Computed values

BaSbO₃ (C2/m) | r2SCAN | formation energy -2.27 eV per atom
HfZrCdC (Amm2), (1,1) superlattice | PET-OMat-S (machine-learned potential) | shear modulus (Hill average) 70.90 GPa | Young's modulus (Hill average) 175.7 GPa | highest zone-centre vibration of the computed cell 581.1 cm⁻¹ | Poisson's ratio (Hill average) 0.239 | longitudinal speed of sound in a polycrystal 4.701 km/s | transverse speed of sound in a polycrystal 2.752 km/s
K2ScInO4 (P-6m2), 2 + 2 superlattice | LDA (VWN) | hole mass (harmonic mean over directions) 1.266 m_e
Sb2SSe2, sheet, two layers, parallel, Se over Se | HSE03 | calculated band gap 0.73 eV
Sc2Se3, sheet, two layers, turned 180°, Se over a deeper Se | HSE06+D3 (remark: doubtful: two programs disagree under rev-vdW-DF2) | binding energy of the two layers 0.217 J/m²
Ba₂H₂O₂BrCl (P3m1), (1,1) superlattice | r2SCAN | electron effective mass 0.42 electron masses
Nb₂Ir₃Ru₃ (P6̄m2), (1,1) superlattice | PBEsol | bulk modulus 320 GPa
CaBiSbO₄ (Cm), (1,1) superlattice | PBEsol | volume 16.4 Å³ per atom
Y₂PdAg (Fm3̄m) | LDA (VWN) | density of states within about 0.4 eV of the Fermi level 0.738 states/eV per atom
VSnO₄ (Cmmm), (1,1) superlattice | optB86b-vdW+SOC | largest spin moment on one atom 0.994 μB | largest orbital moment on one atom, in size 0.031 μB
Ca2Ni3CuSiGe (P3m1), 1 + 1 superlattice | HSE06 | density of states within about 0.4 eV of the Fermi level 0.381 states/eV per atom
MnAl₂Ge (P6₃/mmc) | r2SCAN | formation energy -0.05 eV per atom
Cr2Co2SiGe (P-3m1), 4 + 4 superlattice | PET-OMat-S (machine-learned potential) | volume 11.8 Å³ per atom
HfTiFe₃As₂ (R3m), (2,2) superlattice | PBEsol | hole mass (harmonic mean over directions) 0.533 m_e
NbVFe (P4/mmm), (1,1) superlattice | LDA | formation energy -0.06 eV per atom
Cu₃Ni₃Li₂ (R3̄m), (2,2) superlattice | PBEsol | formation energy 0.03 eV per atom